Simulation summary

With DFT (r2SCAN), we obtain for an NbOI2-type monolayer of NbOClBr (Cl above, Br below) (in a form with no polar shift, on the polar form's lattice) (remark: not checked against measurements) an E − E_polar of 51.69 meV per 8-atom cell.
Calculations on 1L-TiOF2 in the NbOI2-type phase (zero polar displacement, variable-cell relaxed) with DFT (r2SCAN) (remark: not checked against measurements; the polar form is unstable) yield an E − E_polar of 128.21 meV per 8-atom cell.
Calculations on an NbOI2-type monolayer of HfOI2 (in a form with no polar shift, on its own relaxed lattice) with DFT (r2SCAN) (remark: not checked against measurements; it has no polar well) yield an E − E_polar of 0.0 meV per 8-atom cell.
Calculations on 1L-TiOI2 in the NbOI2-type phase (in a form with the cell's two metals shifted opposite ways, on the polar form's lattice) with DFT (r2SCAN) (remark: not checked against measurements) yield an E − E_polar of 4.31 meV per 8-atom cell.